## Sr2AuP (R3m)
r2SCANh results
calculated minimum direct band gap: 1.124 eV

## ordered LuI₀.₅Cl₀.₅Br₂ (P1), in the In₂IClBr₄ lattice
r2SCANh+SOC results
calculated minimum direct band gap: 4.340 eV

## F (Fmmm), at 1 GPa
HSE06+D3 results
remark: doubtful: two programs disagree under rVV10
calculated minimum direct band gap: 5.807 eV

## AlB2N3 (I-4m2), at 1.5 GPa
LDA results
calculated minimum direct band gap: 3.568 eV

## In₂Ga₄PAs₅ (Pmm2), ε = -3.6% along [001], all other strain components zero
HSE06 results
calculated minimum direct band gap: 1.244 eV
ΔE vs. the undeformed cell: 10.91 meV atom⁻¹
uniaxial stress σ (positive in tension): -4.054 GPa

## cubic MgRbCl₃
MGGAC results
calculated minimum direct band gap: 6.258 eV

## MgHg4Se2Te3 (R3m), on the lattice of CdHg4Se2Te3
PBE0 results
calculated minimum direct band gap: 0.577 eV

## Ge₂BiSbSe₅ (Cm), under uniaxial strain of +1% in the [100] direction
GW (G0W0@HSE06) results
calculated minimum direct band gap: 0.602 eV